First-principles data

ikunolite (Bi₄S₃) by r2SCAN+rVV10 → real part of the dielectric constant at a wavelength of 633 nm 12, imaginary part of the dielectric constant at a wavelength of 633 nm 11
SrCa₇Mn₇TiO₂₂ (space group No. 8) by r2SCAN+U → cell volume per atom 11.4 Å^3/atom
Na₂MnO₂ (space group No. 15) by HSE06 hybrid DFT → calculated smallest direct gap 2.34 eV
SrCa₂SnH₂ (space group No. 63) by r2SCAN meta-GGA → electron band mass 0.31 m_e
Li₂BeBr₄ (space group No. 121) by r2SCAN+rVV10 → average QTAIM atomic volume of Li 3.9 Å³, average QTAIM atomic volume of Be 2.1 Å³, average QTAIM atomic volume of Br 41.8 Å³
Y2Pd5Ga3 (space group Cmc21) by r2SCAN meta-GGA → yttrium 4d occupation number per atom 2.0, normalized first moment of the occupied Y 4d projected density of states about E_F -2.66 eV, palladium 4d occupation number per atom 9.3, normalized first moment of the occupied Pd 4d projected density of states about E_F -3.29 eV, gallium 4s occupation number per atom 1.2, normalized first moment of the occupied Ga 4s projected density of states about E_F -6.79 eV
Ba₂Mg₂As₂O (space group No. 12) by r2SCAN meta-GGA → hole effective mass along [010] 0.47 m_e, effective mass of holes at 3° to the ab-plane normal 1.4 m_e, hole band mass in a direction inclined at 3° to [100] 1.9 m_e
BaPt2InSn (space group P21/m) by r2SCAN meta-GGA → ε″ (interband, 3 eV) 7.9, ε″ (interband, 5 eV) 6.0
Ba₂Au₅Ga (space group No. 107) by r2SCAN meta-GGA → average Bader charge of Ba 1.39 e, average Bader charge of Au -0.68 e, average Bader charge of Ga 0.62 e
Co₂MnSe₆ (space group No. 12) by r2SCAN+rVV10 → single-crystal elastic constant C44 33.2 GPa, single-crystal elastic constant C55 9.0 GPa, single-crystal elastic constant C66 8.5 GPa, single-crystal elastic constant C15 -0.3 GPa, single-crystal elastic constant C25 1.3 GPa, single-crystal elastic constant C35 10.7 GPa
FeNiAs (space group No. 6) by r2SCAN meta-GGA → single-crystal elastic constant C44 38.3 GPa, single-crystal elastic constant C55 61.8 GPa, single-crystal elastic constant C66 52.3 GPa, single-crystal elastic constant C15 -5.1 GPa, single-crystal elastic constant C25 -0.7 GPa, single-crystal elastic constant C35 -1.4 GPa
SrY₃Ru (space group No. 194) by r2SCAN meta-GGA → strontium site moment 0.08 μB, yttrium site moment 0.06 μB, ruthenium site moment -0.05 μB